Computed values

Formula  Space group  Functional  Result
Y3Ga2Ge2  C2/m  DFT (r2SCAN)  average distance between Ge and its 9 nearest neighbours 3.000 angstrom
AlCo₃Ge₂Ti₂W  Pm  DFT (PBEsol)  average distance between Ge and its 9 nearest neighbours 2.477 angstrom; average distance between Al and its 9 nearest neighbours 2.527 angstrom